{"compound": "LaYO3", "space_group": "Ibca", "system": "(011) surface", "method": "DFT-r2SCAN", "E_surf [J m⁻²]": 1.07}
{"compound": "CsSc3Th2S6", "space_group": "R-3m", "system": "(0001) surface", "method": "DFT-r2SCAN", "E_surf [J m⁻²]": 0.35}
{"compound": "Mg2ZnO3", "space_group": "Cmcm", "system": "(100) surface", "method": "DFT-r2SCAN", "E_surf [J m⁻²]": 1.00}
{"compound": "(001)-oriented Ca3CdO4 surface", "space_group": "I4/mmm, No. 139", "method": "DFT-r2SCAN", "E_surf [J m⁻²]": 0.79}
{"compound": "(0001)-oriented CdI2-type PtO2 surface", "method": "DFT-r2SCAN", "E_surf [J m⁻²]": 0.06}
{"compound": "(100)-oriented Na2AgAuO2 surface", "space_group": "Fmmm, No. 69", "method": "DFT-r2SCAN", "E_surf [J m⁻²]": 0.36}
{"compound": "(010)-oriented MnFe2Sn3 surface", "space_group": "Cmmm, No. 65", "method": "DFT-r2SCAN", "E_surf [J m⁻²]": 1.03}
{"compound": "(211)-oriented KBaScMoO6 surface", "space_group": "P42/mmc, No. 131", "method": "DFT-r2SCAN", "E_surf [J m⁻²]": 1.07}